DFT results

α-cristobalite SiO2(101) slab with single (Q3) silanols at a coverage of 4.9 nm⁻², C atom (in C6H20HfLaN3O2; bonded to 3 H and N; one of 5 alike) of the adsorbed product of the step La-O-H* + Hf(NMe2)4 → La-O-Hf(NMe2)3* + HNMe2 (earlier: LaCp3 binds at O-H and loses Cp as CpH, then H2O replaces the grafted group's Cp with OH, releasing CpH (twice)), adsorption density 0.61 nm⁻² by r2SCAN ΔSCF on r2SCAN+rVV10 geometries (remark: not checked against measurements; the product may have lower forms) -> core-level C 1s binding-energy shift relative to C bonded to 3 H and N in gaseous Hf(NMe2)4, a mean over 8 such atoms 0.20 eV, initial-state contribution to the C 1s core-level binding-energy shift relative to C bonded to 3 H and N in gaseous Hf(NMe2)4, averaged over 8 such atoms 0.72 eV, final-state (screening) contribution to the C 1s core-level shift relative to C bonded to 3 H and N in gaseous Hf(NMe2)4, a mean over 8 such atoms -0.52 eV
reaction MoOCl3 + (CH3)3CNH2 → MoO((CH3)3CNH)Cl2 + HCl in the gas phase by ωB97X-D3(BJ) -> r(Mo–Cl) of the reacting bond in the first reactant 2.24 angstrom, first-reactant Mayer bond order for the Mo–Cl bond that undergoes reaction 1.09, Hirshfeld charge of Mo in the first reactant 0.76 e, length of the hydrogen–nitrogen bond that reacts in the second reactant 1.02 angstrom, Mayer's bond order for the reacting hydrogen-nitrogen bond in the second-listed reactant 0.99